| compound | space group | functional | result | experimental value |
|---|---|---|---|---|
| tetragonal ordered Ta0.5Nb0.5Al3 | P4/mmm, #123 | DFT (r2SCAN) | density 5.76 g/cm³; energy above competing phases -1 meV/atom; cohesive energy 4.92 eV/atom; states at Fermi level 0.14 per eV per atom | - |
| PtTl | P63/mmc | DFT (r2SCAN) | density 15.18 g/cm³; energy above competing phases -42 meV/atom; states at Fermi level 0.29 per eV per atom | - |
| hexagonal Nb4GaGeC2 | P-6m2, #187 | DFT (r2SCAN) | density 7.75 g/cm³; energy above competing phases 16 meV/atom; cohesive energy 6.54 eV/atom; states at Fermi level 0.34 per eV per atom | - |
| monoclinic Li3CoFe2O6 | C2/m, #12 | DFT (r2SCAN) | density 4.58 g/cm³; cohesive energy 4.80 eV/atom | - |
| Sc2WC2 | C2/c | DFT-PBEsol | density 7.24 g/cm³; energy above competing phases -47 meV/atom; states at Fermi level 0.44 per eV per atom | - |
| trigonal ordered Mg0.2Zn0.8Se | P3m1, #156 | DFT (r2SCAN) | density 4.82 g/cm³; energy above competing phases 14 meV/atom; cohesive energy 2.99 eV/atom | - |
| YMoC2 | Pnma | DFT (r2SCAN) | density 6.66 g/cm³; energy above competing phases 29 meV/atom; cohesive energy 6.61 eV/atom; states at Fermi level 0.33 per eV per atom | - |
| Ta3Si | P42/n | DFT (r2SCAN) | density 14.12 g/cm³; cohesive energy 7.62 eV/atom; states at Fermi level 0.494 per eV per atom | density = 14.11 g/cm³ (PTi3 type) |
| rhombohedral thallium(I) oxide (Tl2O) | R-3m, #166 | vdW-DF3-opt2 | density 10.09 g/cm³; energy above competing phases -85 meV/atom | density = 10.36 g/cm³ (rhombohedral) |
| monoclinic La2Rh2In | C2/c, #15 | DFT (r2SCAN) | density 8.42 g/cm³; energy above competing phases 26 meV/atom; cohesive energy 5.02 eV/atom; states at Fermi level 0.63 per eV per atom | - |
| rhombohedral Y3InO6 | R-3, #148 | DFT (r2SCAN) | density 5.47 g/cm³; energy above competing phases 9 meV/atom; cohesive energy 6.52 eV/atom | - |
| zirconium tin carbide MAX phase | P6_3/mmc, #194 | DFT (r2SCAN) | density 7.19 g/cm³; cohesive energy 6.44 eV/atom; states at Fermi level 0.39 per eV per atom | density = 7.16 g/cm³ |
| L10 iron palladium | - | DFT (r2SCAN) | density 9.80 g/cm³; energy above competing phases 14 meV/atom; states at Fermi level 0.61 per eV per atom | - |
| orthorhombic Co5Ga3 | Cmmm, #65 | DFT (r2SCAN) | density 9.03 g/cm³; energy above competing phases 4 meV/atom; cohesive energy 4.16 eV/atom; states at Fermi level 0.27 per eV per atom | - |
| orthorhombic Nb3Co4B7 | Cmcm, #63 | DFT (r2SCAN) | density 7.62 g/cm³; energy above competing phases 7 meV/atom; cohesive energy 6.39 eV/atom; states at Fermi level 0.37 per eV per atom | - |
| tetragonal CeAgAs2 | P4/nmm, #129 | r²SCAN+rVV10 | density 7.74 g/cm³; energy above competing phases -49 meV/atom; cohesive energy 4.32 eV/atom; states at Fermi level 0.79 per eV per atom | - |
| Pd4Au3Bi | I4/mmm | DFT (r2SCAN) | density 14.82 g/cm³; energy above competing phases 15 meV/atom; cohesive energy 3.78 eV/atom; states at Fermi level 0.38 per eV per atom | - |
| hexagonal BaYPd8B2 | P6/mmm, #191 | DFT (r2SCAN) | density 9.17 g/cm³; energy above competing phases 29 meV/atom; cohesive energy 4.86 eV/atom; states at Fermi level 0.25 per eV per atom | - |
| Ag5Se3 | P-1 | r²SCAN+rVV10 | density 7.67 g/cm³; energy above competing phases 56 meV/atom; cohesive energy 3.06 eV/atom; states at Fermi level 0.31 per eV per atom | - |
| Ac5Ir2O12 | C2/m | DFT (r2SCAN) | density 8.91 g/cm³; energy above competing phases -24 meV/atom; cohesive energy 6.24 eV/atom | - |
| orthorhombic LaNi2AsN | Cmcm, #63 | DFT (r2SCAN) | density 7.87 g/cm³; energy above competing phases -15 meV/atom; cohesive energy 5.01 eV/atom; states at Fermi level 0.70 per eV per atom | - |
| triclinic AgPb7Sn8Te16 | P1, #1 | HSEsol | density 7.43 g/cm³; energy above competing phases 19 meV/atom | - |
| triclinic Bi16Ti15VO56 | P-1, #2 | DFT (r2SCAN) | density 7.41 g/cm³; energy above competing phases 43 meV/atom; cohesive energy 5.44 eV/atom | - |
| Mn5GeB2 | I4/mcm | DFT (r2SCAN) | density 7.15 g/cm³; energy above competing phases 53 meV/atom; cohesive energy 4.31 eV/atom; states at Fermi level 0.57 per eV per atom | - |